Calculated properties

We ran PBEsol on Ca<sub>2</sub>Zn<sub>3</sub>Se<sub>4</sub>Te [Imm2] and found that its electron band mass is 0.17 m_0.

When Cs2P2SO5 [Imm2] is calculated with r2SCAN, the electron band mass is 0.86 m_0.

When MgSnS<sub>2</sub> [P6<sub>3</sub>mc] is calculated with MS2, the electron band mass is 0.43 m_0.

When RbKPb2S3 [Cm] is calculated with LDA, the electron band mass is 0.80 m_0.

We ran r2SCAN+D4 on Na<sub>2</sub>LiAu<sub>3</sub>C<sub>6</sub> [R32] and found that its electron band mass is 0.30 m_0.

When CsBiF4 [P4/mmm] is calculated with LDA, the electron band mass is 0.44 m_0.

We ran r2SCAN on MgBeZn<sub>4</sub>Se<sub>6</sub> [P3m1] and found that its electron band mass is 0.16 m_0.

When Sn<sub>2</sub>Si<sub>3</sub>Ge<sub>3</sub> [Pm] is calculated with r2SCAN (remark: doubtful: the gap is so narrow that the bands may be inverted), the electron band mass is 0.11 m_0.

We ran HSE06+D3(BJ) on YZnSbS [R-3m] (remark: doubtful) and found that its electron band mass is 0.13 m_0.

When InCu<sub>3</sub>S<sub>2</sub> [C2/m] is calculated with BEEF-vdW, the electron band mass is 0.40 m_0.

We ran TASK on Cs<sub>2</sub>Mg<sub>2</sub>Au<sub>2</sub>Se<sub>3</sub>S [Cm] and found that its electron band mass is 0.47 m_0.

When CuAl3As2Se2 [P-4m2] is calculated with v2-sregTM (remark: doubtful), the electron band mass is 0.47 m_0.